LAK on r2SCAN geometries run on non-crystalline In-Zn oxide of metal composition In:Zn = 1:2, Zn atom (bonded to 4 O; 2.50 Å from the defect) at interstitial H (charge -1; as H on metal; nearest metals Zn at 1.6 Å, Zn at 1.8 Å, Zn at 2.5 Å, In at 2.9 Å and Zn at 3.3 Å) (remark: such values missed their lab check; a learned potential made the glass; usually not the lowest form at this charge) finished: ⁶⁷Zn quadrupole coupling C_Q (eQV_zz/h) = 23.0 MHz
HSE06 on r2SCAN geometries run on Ge [Fd-3m], interstitial He at the 90° Shockley partial, Burgers vector 1/6⟨112⟩, line along ⟨110⟩, glide plane (111), core structure: glide set, with the double-period reconstruction, one defect per 16.1 Å of line (remark: not checked against measurements; an electronic state is unsure) finished: most stable charge state at the dislocation core with the Fermi level at mid-gap = 0.00 e, ground-state charge of the defect in bulk material away from the dislocation, EF at the middle of the band gap = 0.00 e
r2SCAN+rVV10//rev-vdW-DF2 run on Ni(acac)2 adsorbed on Al-terminated NiAl(100), acac: acetylacetonate (remark: the same calculation in rev-vdW-DF2 missed its lab check) finished: adsorption energy E_ads (negative = bound) = -7.03 eV, reaction energy to form it from solid nickel and gaseous CH4, H2O and H2 = 5.39 eV
HSE06 on r2SCAN geometries run on amorphous Ga-Zn oxide (Ga:Zn = 2:1), O atom (bonded to 3 Ga at 1.84 to 2.00 Å), defect-free, quenched sample 8 (remark: such values missed their lab check; a learned potential made the glass) finished: ¹⁷O QCC (C_Q) = 4.58 MHz
r2SCAN molecular dynamics run on H-terminated Si(110) with an additional 9.6 H per nm², recoil ejection of H from the surface, outward normal impulse on an outermost hydrogen atom bound to 1 surface silicon atom, recoil energy 3.933 eV, one trajectory in a 1.25 nm² simulation cell at 0 K finished: net potential-energy increase ΔEp after 2.07 fs = 1.15 eV, net potential-energy increase ΔEp after 4.78 fs = 2.62 eV, net potential-energy increase ΔEp after 8.86 fs = 3.29 eV, net potential-energy increase ΔEp after 14.74 fs = 3.55 eV
transition-state theory on HSE06-D3(BJ)//r2SCAN+rVV10 run on single-layer WS2 sheet, etch step O3(g) → O (on 1 S) + O2 (near the surface, with no covalent bond to it) (O3 breaking its O-O bond), simulation cell with a 1.39 nm² cross-section parallel to the surface (remark: not checked against measurements; a spin crossing wasn't calculated; its electronic state is in doubt) finished: common logarithm of the elementary-step rate constant in s⁻¹ at 25 °C, referenced to the adsorbed state = -3.1
PBEsol run on wurtzite AlN co-doped with Sr (12.5% of cation sites) and Sn (12.5% of cation sites), σ = 0, Al36Sr6Sn6N48 SQS (one configuration), homogeneous P reversal, wurtzite → h-BN-like → inverted wurtzite (remark: not checked against measurements) finished: switching barrier Eb = 236.5 meV per formula unit, energy difference between the reversed and initial states at fixed dopant positions = -13.7 meV per formula unit, spontaneous polarisation along c, taken as half the switched charge = 121.5 μC/cm2
TASK on r2SCAN geometries run on Ge-doped BAs (F-43m, 3.12% of As sites substituted, 1.1×10²¹ cm⁻³), non-SOC calculation, ordered array of neutral impurities, host at its undoped r2SCAN lattice constants (remark: not checked against measurements) finished: EV − EF (undoped host with the same number of holes in jellium) = 0.440 eV
PBEsol run on amorphous InGaZnO4 with 6.9 OH per nm², band of the O-H stretch of weakly hydrogen-bonded OH bonded to Ga (one mode per cell) at the reacting site before the step O-H* + MoO2Cl2 → O-MoO2Cl* + HCl, 1.2 nm² cell (remark: not checked against measurements; one small patch, and a learned potential made the glass) finished: IR intensity per cell with the field normal to the surface = 0.0 km/mol
HSE06 run on wurtzite GaN [P63mc], vacancy–Mn defect pair (V_Ga–Mn_Ga), Q = +2, S = 5/2, point group ~Cs (remark: a state with opposed spins is lower; the ground state is unsure) finished: total net spin on gallium atoms = 0.07 electrons, total net spin on manganese atoms = 2.21 electrons, total net spin on nitrogen atoms = 2.72 electrons
RPBE run on a single P adatom on bare TiN(111), ending in Ti (remark: the same calculation in r2SCAN+rVV10 missed its lab check on barriers; the program warned about an electronic state; the slab's magnetism may be an artefact) finished: ΔE_hop, easy direction = 0.212 eV
r²SCAN run on TiSi [Pnma], Bi on Ti's site, rich limits set by the pure elements or spontaneous vacancies, ignoring other compounds (remark: not checked against measurements) finished: dissolution energy of Bi from bulk Bi (Ti-rich) = 6.15 eV, dissolution energy of Bi from bulk Bi (Si-rich) = 4.54 eV
TASK run on near-interfacial V_O defect with one N atom added, a-HfO2 on a-SiO2, a-HfO2 side of interface 1, d = 5.5 Å (remark: one site in one model; a metastable level in HSE06; the defect moves or rebonds away from this site; includes a wider rearrangement of the stack; an unsure charge correction; the same calculation in HSE06 missed its lab check) finished: E(+4/+3) − EV, with EV of amorphous HfO2 = 2.12 eV, E(+3/+2) − EV, with EV of amorphous HfO2 = 1.04 eV
r2SCAN with HSE06 band edges run on InAl3As4 [P-43m], Ar interstitial, ordered alloy, under the most favorable growth conditions for the defect, Δμ_Ar = 0 eV relative to the elemental phase (remark: a lower state may be missing; not checked against measurements) finished: formation energy (charge +2, Fermi level at VBM) = 3.75 eV, formation energy (charge +1, Fermi level at VBM) = 4.26 eV, formation energy (charge 0, Fermi level at VBM) = 4.31 eV, formation energy ΔEf with the Fermi level at the center of the bandgap = 4.31 eV
HSE06 on r2SCAN geometries run on amorphous In-Zn oxide (In:Zn = 1:1), O atom (bonded to 1 In and 3 Zn at 1.86 to 2.09 Å), defect-free, quenched sample 6 (remark: such values missed their lab check; a learned potential made the glass) finished: ¹⁷O QCC (C_Q) = 1.45 MHz
HSE06 run on MgO [Fm-3m], Au on Mg's site, charge 0, spin 1/2, about D4h symmetry, nucleus: Mg with 6 O at 2.09 to 2.12 Å, 2.99 Å from the atom with the most spin, mean of 4 alike (remark: the isotropic part lacks core polarization) finished: smallest-magnitude principal value of the ²⁵Mg hyperfine tensor = 0.58 MHz, intermediate-magnitude principal value of the ²⁵Mg hyperfine tensor = 0.82 MHz, ²⁵Mg principal hyperfine coupling constant of largest magnitude = 0.95 MHz
r²SCAN run on zinc-blende InP [F-43m], Ti on In's site, net spin 0 μB at charge +1 and 1 μB at charge 0 (remark: such barriers missed their lab check, and real ones can be far lower) finished: classical electron-capture energy barrier from the crossing of the configuration-coordinate curves, initial charge +1 = 0.10 eV, Marcus electron-capture barrier, q = +1 = 0.09 eV, classical barrier for hole capture at charge state 0 (configuration-coordinate diagram) = 0.47 eV, ΔEb for h⁺ capture (Marcus), initial charge state 0 = 0.46 eV
HSE06 run on m-HfO2, In–In defect pair (In_Hf–In_Hf), charge -1, spin 1/2, about C1 symmetry, nucleus: Hf with 7 O at 2.04 to 2.27 Å, 4.78 Å from the atom with the most spin (remark: this charge is never the stable one; the isotropic part lacks core polarization) finished: principal component of A(¹⁷⁷Hf) with the smallest absolute value = 0.87 MHz, hafnium-177 hyperfine interaction tensor eigenvalue with the middle absolute value = 0.89 MHz, largest-magnitude principal value of the ¹⁷⁷Hf hyperfine tensor = 2.73 MHz
r²SCAN run on non-crystalline In-Ga oxide of metal composition In:Ga = 1:2, Ga atom (bonded to 4 O; 3.63 Å from the defect) at an O vacancy holding one H (charge +1; as H on metal; the missing O was bonded to 1 In and 2 Ga; nearest metals Ga at 1.9 Å, In at 2.3 Å, Ga at 2.5 Å, Ga at 2.8 Å and Ga at 3.5 Å) (remark: such values missed their lab check; a learned potential made the glass) finished: ⁷¹Ga quadrupole coupling C_Q (eQV_zz/h) = -16.9 MHz, quadrupole asymmetry parameter η = 0.63
transition-state theory on rev-vdW-DF2//r2SCAN+rVV10 run on hydroxylated α-Al2O3(0001) surface with 15.3 nm⁻² of bridging OH, reaction O-WF5* + H2O → O-WF4(OH)* + HF (co-reactant's ligand exchange; following O-H* + WF6 → O-WF5* + HF; the grafted W is bonded to one O of the surface), calculated in a cell of 1.37 square nanometers (remark: r2SCAN+rVV10 missed its lab check on barriers) finished: decadic logarithm of the unimolecular rate constant (s⁻¹) for reaction of the adsorbed complex at 300 °C = 3.4, decadic logarithm of the unimolecular rate constant (s⁻¹) for reaction of the adsorbed complex at 400 °C = 4.5
r2SCAN on r2SCAN+rVV10 geometries run on hydroxylated α-cristobalite SiO2(101) (single silanols, 4.9 OH/nm²), surface O atom (bonded to H and Si, and to In of the adsorbate; donating an H bond to O; 0.3 Å below the adsorbate-free surface's top heavy atom) beside intact adsorbed InMe2Cl, θ = 0.61 nm⁻² finished: ground-state q_Bader(O) = -1.49 e, Bader atomic charge q(O) in the core-hole final state, hole charge counted = -0.90 e
r²SCAN run on amorphous phase of In-Ga-Zn-O with 1:4:1 cation stoichiometry, O atom (bonded to 1 In and 2 Ga; to 1 In, 2 Ga and 1 Zn without the defect; 2.90 Å from the defect) at an O vacancy holding two H (charge 0; as two H on metals; the missing O was bonded to 2 Ga and 1 Zn; nearest metals Ga at 1.8 Å, Ga at 2.4 Å, Zn at 2.6 Å, Ga at 3.0 Å and Ga at 3.6 Å) (remark: such values missed their lab check; a learned potential made the glass; includes a lasting rearrangement of the glass) finished: ¹⁷O QCC (C_Q) = -4.36 MHz, quadrupole asymmetry parameter η = 0.84
r2SCAN ΔSCF run on amorphous In-Ga oxide (In:Ga = 2:1), In atom (with a share of the trapped electrons; neighbours O at 2.17, 2.19, 2.24 and 2.30 Å; nearest metal In at 2.86 Å; 5.88 Å from the defect) at interstitial H (charge -1; as a hydroxyl; nearest metals In at 2.6 Å, In at 2.6 Å, In at 2.8 Å, In at 2.9 Å and In at 3.3 Å) (remark: not checked against measurements; a learned potential made the glass; metals trap two of the electrons, and in HSE06 such forms are almost never as stable as charge +1; without the cell's charged background, about 0.2 eV higher per unit of positive charge) finished: indium 3d core-level binding energy minus its mean value in the film without defects = -0.38 eV
PBEsol on rescaled r2SCAN geometries run on NbP [I41md], suspended (112)-oriented film, 0.66 nm in thickness,, 6 atomic layers thick, different top and bottom surfaces, ordered adsorption of N (3.4 atoms/nm²) on the Nb-terminated top only, conduction along [11-1] at 300 K (remark: not checked against measurements; functionals differ widely on its moments; very sensitive to the Fermi level) finished: ballistic conductance per unit width = 1.91 G₀/nm, conductance per unit cross-section in the ballistic limit = 0.228 ×10¹⁵ S/m², ballistic conductance per area normalized to the bulk value = 5.92, electrical conductivity normalized to the bulk value for the same constant relaxation time = 2.94, G_bal/G_bal,clean along the same crystal direction = 0.561
rev-vdW-DF2 run on Sb_Se in free-standing monolayer 1T-SnSe2 (remark: depends on the cell's size; such values missed their lab check) finished: (0/−1) thermodynamic transition level above the valence band edge = 1.46 eV, (0/−1) thermodynamic transition level below the conduction band edge = -0.74 eV, vacuum-aligned ε(0/-1) = -4.72 eV
r²SCAN run on amorphous phase of In-Ga-Zn-O with 1:2:1 cation stoichiometry, O atom (bonded to 1 In and 2 Ga at 1.81 to 2.13 Å), sample 7, generated by quenching, no defect introduced (remark: such values missed their lab check; a learned potential made the glass) finished: ¹⁷O QCC (C_Q) = 5.88 MHz, quadrupole asymmetry parameter η = 0.39
r2SCAN+rVV10 run on O vacancy near the interface of amorphous SiO2 on one-layer MoS2, 3.2 Å into the amorphous SiO2 from interface 1, total charge +1, reaction: Si-H-Si → Si-Si + H on a nearby anion (remark: one path at one site in one model; the products have a lower arrangement; only H's modes are counted; not checked against measurements) finished: ΔE_ZPE‡ (forward, H) = -0.058 eV, ZPE correction to Ea,fwd with D in place of H = -0.041 eV, zero-point vibrational energy correction to the reverse activation barrier, ordinary hydrogen (¹H) = -0.154 eV, ΔE_ZPE,rev (D) = -0.109 eV, zero-point vibrational energy (ZPVE) correction to the energy of reaction, with H = 0.095 eV, zero-point energy correction to the reaction energy, with deuterium = 0.067 eV
ωB97X-D3(BJ) run on pre-reaction complex of the gas-phase protolysis Ga(CH3O)(CH3)2 + CH3OH → Ga(CH3O)2(CH3) + CH4, singlet state finished: Ga–C separation for the bond that undergoes scission in the reaction = 1.97 angstrom, Ga–C Mayer BO (bond cleaved in the reaction) = 1.05, H–O separation for the bond that undergoes scission in the reaction = 0.98 angstrom, H–O Mayer BO (bond cleaved in the reaction) = 0.89, d(Ga–O) for the bond formed by the reaction = 2.16 angstrom, Mayer bond order of the new Ga–O bond made by the reaction = 0.33
PBEsol ΔSCF on HSE06 geometries run on SiO2 layer on the 4H-SiC(11-20) surface, Si atom (bonded to 3 O at 1.62 to 1.63 Å and 1 Si at 2.35 Å; 1.3 Å from the defect's centre; 5.1 Å into the amorphous SiO2 from the interface) at an O vacancy (charge 0; 4.4 Å into the amorphous SiO2 from the interface) in a stack (remark: atoms' shifts narrowly missed their lab check; one small model of the interface; the frozen core made Si's shifts 12% too large in test molecules; includes this model's interface dipole) finished: Si 2p XPS peak shift toward higher binding energy relative to the mean line inside defect-free 4H-SiC = 1.66 eV, initial-state contribution to the Si 2p core-level shift relative to the mean line position inside defect-free 4H-SiC = 0.41 eV, final-state (FS) part of the silicon 2p photoemission line shift from the interior average of the 4H-SiC in the absence of the defect = 1.25 eV
RPBE//r2SCAN+rVV10 run on pristine Rh(111) surface, reaction NH2* → NH* + H* (ligand's decomposition on a metal; following NH3 → NH2* + H), cell cross-section 0.99 nm² parallel to the surface (remark: not checked against measurements; its electronic state is in doubt; r2SCAN+rVV10's magnetism here may be an artefact) finished: forward reaction barrier, Ea,fwd = 1.05 eV, reverse activation energy = 1.13 eV
harmonic transition-state theory on r2SCAN+rVV10//rev-vdW-DF2 run on reaction ScBr3* + Al* → ScBr2* + AlBr* on Al/Sc-terminated Al3Sc(111) precovered with 16.4 Al per nm², 1.16 nm² of surface per periodic cell (remark: the same calculation in rev-vdW-DF2 missed its lab check on clean surfaces' barriers; the surface itself rearranges; the layer rearranges into a lower form than its reference; an adsorbed state may be short-lived; may be too fast, as any rise to the separated fragments isn't counted) finished: log10 of the forward rate constant in s⁻¹ at 200 °C, per site at unit coverages = 5.0, log10 of the forward rate constant in s⁻¹ at 300 °C, per site at unit coverages = 6.3, log10 of the forward rate constant in s⁻¹ at 400 °C, per site at unit coverages = 7.2
a collision-limit estimate on PBE0-D3(BJ) run on the gas-phase reaction [ZnMe(OEt)]2 → 2 ZnMe(OEt) (remark: not checked against measurements) finished: upper limit of log10 k∞ (k∞ in s⁻¹) at 200 °C = 2.4, upper limit of log10 k∞ (k∞ in s⁻¹) at 300 °C = 5.3, upper limit of log10 k∞ (k∞ in s⁻¹) at 400 °C = 7.3